Calculated properties

r2SCAN meta-GGA gives the (H_i + C_Si) complex in 3C-silicon carbide (space group F-43m) (3C polytype, charge +1, C3v symmetry, local vibrational mode: the highest of 4, mainly a stretch of C-H) (remark: the neighbours' giving way would lower it by roughly 2%) a single-mode anharmonic fundamental ν01 of 2803 cm^-1, a ν_anh(0→2) of 5453 cm^-1, an anharmonic fundamental wavenumber with deuterium substituted for hydrogen of 2083 cm^-1, an anharmonic isotopic frequency ratio ν_H/νD of 1.346 and a relative anharmonic correction to the harmonic frequency of -5.6 %.

r2SCAN meta-GGA gives the (H_i + Si_Al) complex in aluminum arsenide (charge 0, C3v symmetry, local vibrational mode: the highest of 2, mainly a stretch of Si-H) (remark: the neighbours' giving way would lower it by roughly 3%) a single-mode anharmonic fundamental ν01 of 1705 cm^-1, a ν_anh(0→2) of 3324 cm^-1, an anharmonic fundamental wavenumber with deuterium substituted for hydrogen of 1240 cm^-1, an anharmonic isotopic frequency ratio ν_H/νD of 1.375 and a relative anharmonic correction to the harmonic frequency of -5.0 %.